Computed values

- amorphous oxide with a metal composition of In:Ga:Zn = 3:1:2, O atom (neighbours Zn at 1.94 Å (which has 4 O), In at 2.08 Å (5 O), In at 2.13 Å (5 O); 2.63 Å from the defect) at an O vacancy holding two H (charge 0; as two H on metals; the missing O was bonded to 4 In; nearest metals In at 1.9 Å, In at 2.2 Å, In at 2.4 Å, In at 2.4 Å and Ga at 3.4 Å): r²SCAN (remark: such values missed their lab check; a learned potential made the glass) oxygen-17 quadrupolar coupling C_Q 5.41 MHz, asymmetry ηQ of the quadrupole coupling tensor 0.36
- In-Ga-O in the amorphous phase (In:Ga at. ratio 3:1), O atom (bonded to 4 In; to 3 In without the defect; 3.98 Å from the defect) at an O vacancy (charge +2; the missing O was bonded to 4 In; nearest metals In at 2.0 Å, In at 2.2 Å, In at 2.3 Å, In at 3.0 Å and Ga at 3.2 Å): r²SCAN (remark: such values missed their lab check; a learned potential made the glass) oxygen-17 quadrupolar coupling C_Q 3.63 MHz, asymmetry ηQ of the quadrupole coupling tensor 0.42
- In-Ga-O in the amorphous phase (In:Ga at. ratio 1:1), O atom (bonded to 1 In and 2 Ga; 2.51 Å from the defect) (the higher in coupling of 2 such) at interstitial H (charge -1; as H on metal; nearest metals Ga at 1.6 Å, In at 1.9 Å, Ga at 2.7 Å, In at 2.9 Å and Ga at 3.0 Å): HSE06 on r2SCAN geometries (remark: such values missed their lab check; a learned potential made the glass; usually not the lowest form at this charge) oxygen-17 quadrupolar coupling C_Q 5.65 MHz
- amorphous oxide with a metal composition of In:Ga:Zn = 1:3:2, O atom (bonded to 2 Ga and 2 Zn; 2.84 Å from the defect) at interstitial H (charge +1; as a hydroxyl; nearest metals Zn at 2.4 Å, In at 2.5 Å, In at 2.8 Å, Ga at 2.9 Å and Zn at 2.9 Å): r²SCAN (remark: such values missed their lab check; a learned potential made the glass; the sign means little, as η is near 1) oxygen-17 quadrupolar coupling C_Q 2.35 MHz, asymmetry ηQ of the quadrupole coupling tensor 0.90
- amorphous InGaZnO4 quenched at 270 K/ps, O atom (bonded to 2 Ga and 1 Zn; 3.74 Å from the defect) at interstitial H (charge +1; as a hydroxyl; nearest metals Ga at 2.3 Å, Ga at 2.7 Å, Zn at 2.7 Å, In at 2.8 Å and Zn at 3.0 Å): LAK on r2SCAN geometries (remark: such values missed their lab check; a learned potential made the glass) oxygen-17 quadrupolar coupling C_Q 4.00 MHz
- In-Zn-O in the amorphous phase (In:Zn at. ratio 1:5), O atom (bonded to 1 In and 4 Zn; to 4 Zn without the defect; 2.51 Å from the defect) at interstitial H (charge -1; as H on metal; nearest metals Zn at 1.6 Å, Zn at 1.9 Å, Zn at 2.4 Å, Zn at 2.4 Å and Zn at 2.9 Å): HSE06 on r2SCAN geometries (remark: such values missed their lab check; a learned potential made the glass; usually not the lowest form at this charge) oxygen-17 quadrupolar coupling C_Q 0.75 MHz
- amorphous In-Ga-Zn oxide (In:Ga:Zn = 4:2:3), O atom (bonded to 2 In, 1 Ga and 1 Zn; 3.85 Å from the defect) at interstitial H (charge -1; as H on metal; nearest metals In at 1.9 Å, In at 1.9 Å, Zn at 3.5 Å, Zn at 3.5 Å and In at 3.6 Å): LAK on r2SCAN geometries (remark: such values missed their lab check; a learned potential made the glass; usually not the lowest form at this charge; includes a lasting rearrangement of the glass) oxygen-17 quadrupolar coupling C_Q 1.63 MHz
- amorphous oxide with a metal composition of In:Ga:Zn = 1:3:6, O atom (bonded to 1 Ga and 2 Zn; 2.52 Å from the defect) at interstitial H (charge -1; as H on metal; nearest metals Zn at 1.6 Å, Zn at 1.7 Å, Ga at 2.3 Å, Zn at 2.9 Å and Zn at 3.0 Å): HSE06 on r2SCAN geometries (remark: such values missed their lab check; a learned potential made the glass; usually not the lowest form at this charge) oxygen-17 quadrupolar coupling C_Q 5.24 MHz
- amorphous oxide with a metal composition of In:Ga:Zn = 1:2:1, O atom (bonded to 3 Ga; 3.01 Å from the defect) at interstitial H (charge -1; as H on metal; nearest metals In at 1.8 Å, In at 2.6 Å, In at 3.2 Å, In at 3.4 Å and Ga at 3.4 Å): LAK on r2SCAN geometries (remark: such values missed their lab check; a learned potential made the glass; usually not the lowest form at this charge) oxygen-17 quadrupolar coupling C_Q 5.59 MHz
- In-Zn-O in the amorphous phase (In:Zn at. ratio 2:1), O atom (bonded to 3 In and 1 Zn; 3.30 Å from the defect) at an O vacancy holding two H (charge +2; as one H on metal and a hydroxyl; the missing O was bonded to 4 In; nearest metals In at 2.1 Å, In at 2.2 Å, In at 2.7 Å, In at 3.1 Å and In at 3.5 Å): r²SCAN (remark: such values missed their lab check; a learned potential made the glass) oxygen-17 quadrupolar coupling C_Q -1.50 MHz, asymmetry ηQ of the quadrupole coupling tensor 0.72
- amorphous In-Ga-Zn oxide (In:Ga:Zn = 1:1:4), O atom (bonded to 4 Zn at 1.98 to 2.14 Å), defect-free, quenched sample 3: LAK on r2SCAN geometries (remark: such values missed their lab check; a learned potential made the glass) oxygen-17 quadrupolar coupling C_Q -3.35 MHz
- amorphous In-Zn oxide (In:Zn = 1:3), O atom (bonded to 3 Zn; 3.33 Å from the defect) at an O vacancy (charge +2; the missing O was bonded to 4 Zn; nearest metals Zn at 2.4 Å, Zn at 2.5 Å, Zn at 2.5 Å, Zn at 2.6 Å and Zn at 2.8 Å): HSE06 on r2SCAN geometries (remark: such values missed their lab check; a learned potential made the glass) oxygen-17 quadrupolar coupling C_Q 4.80 MHz
- amorphous oxide with a metal composition of In:Ga:Zn = 5:1:6, O atom (bonded to 1 In and 3 Zn at 1.94 to 2.05 Å), non-defective cell, melt-quench realization 4: r²SCAN (remark: such values missed their lab check; a learned potential made the glass) oxygen-17 quadrupolar coupling C_Q -3.51 MHz, asymmetry ηQ of the quadrupole coupling tensor 0.57
- In-Ga-O in the amorphous phase (In:Ga at. ratio 2:1), O atom (bonded to 1 In and 3 Ga; 3.98 Å from the defect) at an O vacancy (charge 0; the missing O was bonded to 2 In and 1 Ga; nearest metals In at 1.5 Å, In at 1.8 Å, Ga at 1.9 Å, Ga at 3.5 Å and In at 3.6 Å): r²SCAN (remark: such values missed their lab check; a learned potential made the glass) oxygen-17 quadrupolar coupling C_Q 2.43 MHz, asymmetry ηQ of the quadrupole coupling tensor 0.89
- amorphous In-Ga oxide (In:Ga = 1:2), O atom (bonded to 3 Ga; 3.21 Å from the defect) at interstitial H (charge -1; as a hydroxyl; nearest metals Ga at 2.5 Å, In at 2.6 Å, Ga at 2.6 Å, In at 2.8 Å and Ga at 2.9 Å): HSE06 on r2SCAN geometries (remark: such values missed their lab check; a learned potential made the glass; metals trap two of the electrons, and in HSE06 such forms are almost never as stable as charge +1; includes a lasting rearrangement of the glass) oxygen-17 quadrupolar coupling C_Q 3.64 MHz
- amorphous In-Ga-Zn oxide (In:Ga:Zn = 3:1:1), O atom (bonded to 2 In, 1 Ga and 1 Zn; 3.00 Å from the defect) at an O vacancy holding two H (charge +2; as one H on metal and a hydroxyl; the missing O was bonded to 3 In and 1 Ga; nearest metals Ga at 1.7 Å, In at 2.3 Å, In at 2.6 Å, In at 2.9 Å and In at 3.3 Å): LAK on r2SCAN geometries (remark: such values missed their lab check; a learned potential made the glass) oxygen-17 quadrupolar coupling C_Q -1.42 MHz
- In-Ga-O in the amorphous phase (In:Ga at. ratio 1:5), O atom (bonded to 4 Ga; 2.81 Å from the defect) at interstitial H (charge -1; as a hydroxyl; nearest metals Ga at 2.4 Å, Ga at 2.4 Å, In at 2.5 Å, In at 2.6 Å and Ga at 3.0 Å): r²SCAN (remark: such values missed their lab check; a learned potential made the glass; metals trap two of the electrons, and in HSE06 such forms are almost never as stable as charge +1) oxygen-17 quadrupolar coupling C_Q -3.25 MHz, asymmetry ηQ of the quadrupole coupling tensor 0.15
- amorphous In-Ga-Zn oxide (In:Ga:Zn = 2:1:1), O atom (bonded to 1 In and 2 Zn at 1.89 to 2.07 Å), defect-free, quenched sample 7: HSE06 on r2SCAN geometries (remark: such values missed their lab check; a learned potential made the glass) oxygen-17 quadrupolar coupling C_Q 2.88 MHz
- a-Ga2O3, O atom (bonded to 3 Ga; 3.17 Å from the defect) at an O vacancy holding one H (charge -1; as H on metal; the missing O was bonded to 3 Ga; nearest metals Ga at 1.7 Å, Ga at 1.9 Å, Ga at 2.3 Å, Ga at 3.4 Å and Ga at 3.6 Å): r²SCAN (remark: such values missed their lab check; a learned potential made the glass; metals trap two of the electrons, and in HSE06 such forms are almost never as stable as charge +1) oxygen-17 quadrupolar coupling C_Q 5.50 MHz, asymmetry ηQ of the quadrupole coupling tensor 0.40
- In-Zn-O in the amorphous phase (In:Zn at. ratio 1:2), O atom (bonded to 1 In and 3 Zn; 3.74 Å from the defect) at interstitial H (charge -1; as a hydroxyl; nearest metals Zn at 2.5 Å, Zn at 2.5 Å, In at 2.5 Å, Zn at 2.6 Å and Zn at 2.8 Å): r²SCAN (remark: such values missed their lab check; a learned potential made the glass; metals trap two of the electrons, and in HSE06 such forms are almost never as stable as charge +1) oxygen-17 quadrupolar coupling C_Q 2.17 MHz, asymmetry ηQ of the quadrupole coupling tensor 0.52
- amorphous oxide with a metal composition of In:Ga:Zn = 4:1:1, O atom (bonded to 3 In; 3.03 Å from the defect) at interstitial H (charge +1; as a hydroxyl; nearest metals Ga at 2.4 Å, In at 2.7 Å, In at 2.7 Å, Ga at 2.9 Å and Ga at 3.1 Å): HSE06 on r2SCAN geometries (remark: such values missed their lab check; a learned potential made the glass) oxygen-17 quadrupolar coupling C_Q 5.04 MHz
- amorphous Ga-Zn oxide (Ga:Zn = 5:1), O atom (bonded to 3 Ga; 2.63 Å from the defect) at interstitial H (charge -1; as H on metal; nearest metals Ga at 1.5 Å, Ga at 1.8 Å, Ga at 3.0 Å, Ga at 3.1 Å and Ga at 3.2 Å): r²SCAN (remark: such values missed their lab check; a learned potential made the glass; usually not the lowest form at this charge) oxygen-17 quadrupolar coupling C_Q 4.88 MHz, asymmetry ηQ of the quadrupole coupling tensor 0.66
- amorphous oxide with a metal composition of In:Ga:Zn = 10:1:1, O atom (bonded to 4 In; 2.74 Å from the defect) (the higher in coupling of 2 such) at an O vacancy holding one H (charge +1; as H on metal; the missing O was bonded to 4 In; nearest metals In at 2.2 Å, In at 2.2 Å, In at 2.3 Å, In at 2.3 Å and In at 3.4 Å): HSE06 on r2SCAN geometries (remark: such values missed their lab check; a learned potential made the glass) oxygen-17 quadrupolar coupling C_Q 2.98 MHz
- amorphous oxide with a metal composition of In:Ga:Zn = 2:1:2, O atom (bonded to 2 In and 2 Zn; 3.02 Å from the defect) at an O vacancy holding one H (charge -1; as H on metal; the missing O was bonded to 1 In, 1 Ga and 1 Zn; nearest metals Ga at 1.8 Å, Zn at 2.0 Å, In at 2.5 Å, Zn at 3.0 Å and Zn at 3.3 Å): r²SCAN (remark: such values missed their lab check; a learned potential made the glass; it may ionize in a larger cell; metals trap two of the electrons, and in HSE06 such forms are almost never as stable as charge +1; includes a lasting rearrangement of the glass) oxygen-17 quadrupolar coupling C_Q 2.77 MHz, asymmetry ηQ of the quadrupole coupling tensor 0.38